First-principles data

coherent epitaxial Ta film on Al(110), 3 monolayers; r2SCAN+rVV10; work function 3.98 eV; shortest distance from the first layer to substrate Al 2.80 Å; magnitude of the top layer's Hirshfeld spin moment per atom 0.43 μB; top layer's d-band centre relative to the Fermi level 0.93 eV
Cu in Fm-3m, No. 225, free-standing (110) slab, 0.76 nm thick,, 6 atomic layers, with 5.5 F atoms/nm² adsorbed in an ordered layer on the top face; DFT (r2SCAN) (remark: this method missed its lab check on elements' work functions); work function (mean of the top and bottom faces) 5.24 eV
lone Fe atom on free-standing graphene with a V3 trivacancy, where it lands, in a periodic sheet of 69 atoms; r2SCAN+rVV10; work function (on the atom's side) 4.47 eV
MoSi2 in I4/mmm, No. 139, free-standing (101) slab, 1.19 nm thick,, 12 atomic layers, both faces Si-terminated and cut 0.99 Å above the next Mo layer; PBEsol on rescaled r2SCAN geometries (remark: this method missed its lab check on elements' work functions); work function 5.04 eV
coherent epitaxial Ni film on Al(100), 2 monolayers; r2SCAN+rVV10; work function 4.61 eV; shortest distance from the first layer to substrate Al 2.44 Å; magnitude of the top layer's Hirshfeld spin moment per atom 0.89 μB; top layer's d-band centre relative to the Fermi level -1.56 eV
adlayer of Me-amd on Ru/Si-terminated CsCl-type RuSi(110), 1.7 nm² cell, Me-amd: N,N'-dimethylacetamidinate; rev-vdW-DF2; work function (0.6 per nm²) 4.21 eV; mean Bader charge per adsorbate (0.6 per nm²) -0.62 e; work function (1.2 per nm²) 3.81 eV; mean Bader charge per adsorbate (1.2 per nm²) -0.37 e; work function (1.8 per nm²) 3.41 eV; mean Bader charge per adsorbate (1.8 per nm²) -0.41 e
Br-covered Ag(100) at a coverage of 9.0 Br atoms/nm², starting from the clean surface, 1.33 nm² cell; RPBE//r2SCAN+rVV10 (remark: a rebuilt layer, which a real surface needn't reach; r2SCAN+rVV10 missed its lab check on level shifts); work function 5.81 eV; change in work function from the unmodified surface 1.76 eV
pseudomorphic Mo on Al(100), 1 monolayer; r2SCAN+rVV10; work function 5.01 eV; shortest distance from the first layer to substrate Al 2.73 Å; magnitude of the top layer's Hirshfeld spin moment per atom 0.00 μB; top layer's d-band centre relative to the Fermi level -0.21 eV